Simulation summary

Crystal	Symmetry	System	Method	Remark	Result
(2×1)-reconstructed Si(100) surface with one NH2/H pair on every dimer and all NH2 on the same side of the row	-	etch step (*Si)2(*SiH)Si(NH2) + HF(g) + HF(g) → (*Si)2SiF(NH2) + *SiH2 + HF(g) (HF breaking the Si-Si dimer bond, with a second HF as the proton's relay), lateral cell size: 1.18 nm²	r2SCAN+rVV10	its k-points omit Γ, so the gap may be too wide	highest occupied level of the slab (before the step, relative to vacuum) -4.54 eV; lowest unoccupied level of the slab (before the step, relative to vacuum) -3.02 eV; highest occupied level of the slab (after the step, with any gaseous product gone, relative to vacuum) -4.53 eV; lowest unoccupied level of the slab (after the step, with any gaseous product gone, relative to vacuum) -2.91 eV
monoclinic HfO2	P21/c	La on the Hf site (La_{Hf}), charge +1, spin 1, about C1 symmetry, nucleus: O with 1 O at 2.10 Å and 4 Hf at 2.20 to 2.45 Å, 2.1 Å from the atom with the most spin	DD-PBE0 on HSE06 geometries	a lower, rearranged state exists	isotropic ¹⁷O hyperfine coupling a -35.7 MHz; axial ¹⁷O hyperfine coupling b (A∥ = a + 2b) -36.1 MHz; quadrupole coupling eQVzz/h of ¹⁷O -7.05 MHz; net spin on the atom (in its Voronoi cell) 0.444 electrons
Ge(001)-(2×1) surface terminated with hydrogen except at the reaction site	-	band of the symmetric Ge-H stretch of GeH3 bonded to Ge (one mode per cell) at the reacting site before the step GeH3* → GeH* + H2(g) (at the two atoms of one dimer (Ge-GeH3 and Ge-H)), slab model with a cell area of 2.6 nm²	PBEsol	-	mean length of the stretching bonds 1.537 Å
bare α-Al2O3(0001)	-	recoil ejection of Al from the surface, T = 0 K, cell area A = 1.37 nm², E_recoil = 25.2 eV, outward and ⊥ surface, Al bound to 6 substrate O atoms, height −1.01 Å relative to the topmost atom, single trajectory	r2SCAN molecular dynamics	-	force pulling the Al back (at 89.08 fs) 0.66 eV/Å
B19 WIr	-	(110) surface orientation, in-plane transport direction orthogonal to [001], no grain boundaries, purely diffuse surface scattering	r2SCAN + a Boltzmann size-effect model	not checked against measurements; its bulk resistivity comes from a calculation that missed its lab check	square-wire resistivity at 295 K (5 nm wide) 25.9 μΩ cm; square-wire resistivity at 295 K (10 nm wide) 18.8 μΩ cm; square-wire resistivity at 295 K (20 nm wide) 15.2 μΩ cm
cubic In2O3	-	Na on the In site (Na_{In}), 1 × 10²⁰ cm⁻³ neutral defects on C2 indium sites	PBEsol (partly with r2SCAN force constants) + T-matrix and Boltzmann transport	the same calculation in r2SCAN missed its lab check	mean phonon-defect scattering rate from the force-constant change alone (0.5 THz) 0.12 ns⁻¹; mean phonon-defect scattering rate from the force-constant change alone (1 THz) 2.2 ns⁻¹; mean phonon-defect scattering rate from the force-constant change alone (1.5 THz) 15 ns⁻¹; mean phonon-defect scattering rate from the force-constant change alone (2 THz) 57 ns⁻¹; mean phonon-defect scattering rate from the force-constant change alone (3 THz) 110 ns⁻¹; mean phonon-defect scattering rate from the force-constant change alone (4 THz) 93 ns⁻¹
gas-phase reaction GeF4 + H2O → GeF3(OH) + HF	-	-	PBE0-D3(BJ)	not checked against measurements; the barrier from the reactants' complex may be much higher	activation enthalpy at 298 K (one step, from separated reactants) 44.5 kJ/mol; activation entropy at 298 K and 1 bar (one step, from separated reactants) -135 J/(mol K)
BaAl2	Fd-3m	r2SCAN structure	HSE06 + Boltzmann transport with a constant relaxation time	the same calculation in r2SCAN missed its lab check on Hall coefficients for a constant mean free path; the mean Hall coefficient's sign depends on the scattering that is assumed	ordinary weak-field Hall coefficient at 295 K (negative if electron-like) -0.163 ×10⁻¹⁰ m³/C
aqueous-phase Ge–Cl scission of Ge(OH)3-Cl by HF	-	extra explicit waters: 3, etchant: 1 M, mechanism: associative	PBE0-D3(BJ)/SMD//B3LYP-D4	this method missed its lab check; in ωB97M-V/SMD it lies below a neighboring minimum, so is no barrier from that side	Gibbs energy of the third transition state relative to the separated reactants (Ge-Cl breaks and H transfer, 25 °C) 17.2 kJ/mol
HfO2:(Al,Nb) in the polar Pca2₁ phase, on 6.25% and 6.25% of cation sites respectively	-	zero stress, single Hf28Al2Nb2O64 SQS, homogeneous polarization switching via Pbcm, O ions crossing the cation planes	r2SCAN+rVV10	-	volume per cation site (at the transition state) 31.87 Å³; calculated band gap (at the transition state) 3.6 eV
nitrogen dangling bond (two silicon neighbors) with added hydrogen close to the interface between Si2N2O and (001) silicon	-	4.6 Å into the a-Si2N2O from interface 1	HSE06	one site in one model; a lower structure may be missing; not checked against measurements	passivation reaction energy (negative if exothermic) exchanging atoms with H2 molecules (Fermi level at mid-gap of Si) -1.53 eV
TiSi2	Fddd	randomly distributed Ti vacancies, c = 11.9/100 per lattice site, or 36% relative to Ti sites only, static ions, directional average	LDA + Kubo-Greenwood on PBEsol geometries	not checked against measurements	residual resistivity 130 μΩ cm; residual resistivity per defect concentration 11 μΩ cm per % of sites
Mo(110) (clean surface)	-	reaction SiMe3Cl → SiC3H9* + Cl* (SiMe3Cl = chlorotrimethylsilane), 1.12 nm² periodic slab, gas held at 10 Pa	transition-state theory on r2SCAN+rVV10	this method missed its lab check on sticking probabilities; with estimated vibrations	log10 of the net rate per site in s⁻¹, ignoring competing reactions (150 °C) 4.3; log10 of the net rate per site in s⁻¹, ignoring competing reactions (250 °C) 3.8; log10 of the net rate per site in s⁻¹, ignoring competing reactions (350 °C) 3.3; log10 of the net rate per site in s⁻¹, ignoring competing reactions (450 °C) 3.0
w-AlN	-	C on the N site (C_{N}), total spin moment of 2 μB in the +1 charge state and 1 μB in the 0 charge state	HISS	such values missed their lab check	emission width at 0 K (electron capture at charge +1) 0.61 eV
a-InGaZnO4 (cooling rate 270 K/ps)	-	O atom (bonded to 1 In, 1 Ga and 1 Zn; 2.46 Å from the defect) at an O vacancy (charge +2; the missing O was bonded to 1 In, 1 Ga and 1 Zn; nearest metals Zn at 1.7 Å, In at 2.1 Å, Ga at 2.9 Å, Zn at 3.2 Å and Zn at 3.5 Å)	r2SCAN	not checked against measurements; a learned potential made the glass; includes a lasting rearrangement of the glass; without the cell's charged background, about 0.2 eV higher per unit of positive charge; with the core hole its sign may differ	initial-state O 1s binding-energy shift (relative to its element's mean in the defect-free film) 0.43 eV; initial-state O 1s binding-energy shift (relative to the same atom without the defect) 0.80 eV
Ge-doped tetragonal ZrO2 (P42/nmc) with 6.25% of the cation sites substituted	-	epitaxially strained to the (111) plane of the polar phase at +2% biaxial strain, in its own lowest-energy orientation, single Zr30Ge2O64 SQS	r2SCAN+rVV10	not checked against measurements; the tetragonal cell is distorted, and is tetragonal only on average	shortest edge of the pseudocubic cell 5.090 Å; middle edge of the pseudocubic cell 5.120 Å; longest edge of the pseudocubic cell 5.253 Å
cubic ZnS	-	S-on-Zn antisite (S_{Zn}), charge state -1, C1 symmetry	PBEsol at r2SCAN's lattice	may depend on the cell's size and k-points	bond length S-S (at the defect) 2.143 Å
W(110) (clean surface)	-	reaction [C4H7O]* + Hf(OtBu)4 → OtBu* + [C4H7O]Hf(OtBu)3* (Hf(OtBu)4 = tetrakis(tert-butoxo)hafnium) at a full inhibitor layer of butanal (bound by butanal → C4H7O* + ½ H2; 4.0 per nm²), less one molecule per cell,, 1.48 nm² periodic slab model	r2SCAN+rVV10	not checked against measurements; from a constrained structure, not a true saddle	transition-state energy (relative to the separated reactants) 1.86 eV; activation barrier (from the adsorbed state) 3.01 eV
adlayer of vtms on Al-terminated θ-CuAl2(001)	-	1.83 nm² cell, vtms: vinyltrimethylsilane, SiC5H12	rev-vdW-DF2	the surface itself rearranges; a forced packing, past saturation	work function (3.3 per nm²) 3.85 eV; mean Bader charge per adsorbate (3.3 per nm²) -1.40 e; work function (3.8 per nm²) 4.09 eV; mean Bader charge per adsorbate (3.8 per nm²) -1.34 e; work function (4.4 per nm²) 3.92 eV
*CH3CHOH → *CH3CHO + *H over Cu(111)	-	-	r2SCAN+rVV10//rev-vdW-DF2	the same calculation in rev-vdW-DF2 missed its lab check	activation barrier from the adsorbed reactant 0.84 eV
hydroxyl-covered monoclinic ZrO2(-111) with a bridging OH density of 4.5 × 10¹⁴ cm⁻²	-	surface O atom (bonded to Zr, and to Zr of the adsorbate; accepting an H bond from O; 0.4 Å above the adsorbate-free surface's top heavy atom) beside the adsorbed product of the step O-Zr(NMe2)3* + H2O → O-Zr(NMe2)2(OH)* + HNMe2 (earlier: Zr(NMe2)4 binds at O-H and loses NMe2 as HNMe2), surface concentration Γ = 0.75 nm⁻²	r2SCAN ΔSCF on r2SCAN+rVV10 geometries	its lab check passed, but had no case like this; the product may have lower forms	core-level O 1s binding energy (from the vacuum level of the adsorbate-free surface, calibrated to one measured line) 534.58 eV; core-level O 1s binding-energy shift (relative to the substrate's own line) -0.09 eV; initial-state part of the O 1s shift (relative to the substrate's own line) -0.11 eV; final-state (screening) part of the O 1s shift (relative to the substrate's own line) 0.02 eV
beta-Si3N4 (0001) surface, 6.0 NH2/nm² + 6.0 NH/nm²	-	reaction N-H* + SiH2Cl2 → N-SiH2Cl* + HCl (first ligand exchange), 1.50 nm² simulation cell	transition-state theory on ωB97M-V//r2SCAN+rVV10 with a CCSD(T) cluster correction	r2SCAN+rVV10 missed its lab check on barriers; the products lie above the transition state; the saddle may be that of another motion	log10 of the rate constant of crossing the barrier in s⁻¹ (from the adsorbed state, 300 °C) 9.6; log10 of the rate constant of crossing the barrier in s⁻¹ (from the adsorbed state, 400 °C) 10.0
CH3CCHCCH* → CH3CCH* + CHC* on Si-terminated NiSi2(111)	-	-	harmonic transition-state theory on RPBE//rev-vdW-DF2	-	log10 of the forward rate constant in s⁻¹ (200 °C) -5.6; log10 of the forward rate constant in s⁻¹ (300 °C) -2.2; log10 of the forward rate constant in s⁻¹ (400 °C) 0.2; log10 of the backward rate constant in s⁻¹ (300 °C, per site at unit coverages) 8.4
amorphous In-Ga-Zn oxide (In:Ga:Zn = 3:1:2)	-	O atom (bonded to 2 In and 1 Ga; 3.86 Å from the defect) at interstitial H (charge +1; as a hydroxyl; nearest metals Zn at 2.5 Å, In at 2.5 Å, Zn at 2.7 Å, In at 2.8 Å and Ga at 3.5 Å)	LAK on r2SCAN geometries	such values missed their lab check; a learned potential made the glass; includes a lasting rearrangement of the glass	quadrupole coupling C_Q of ¹⁷O 4.30 MHz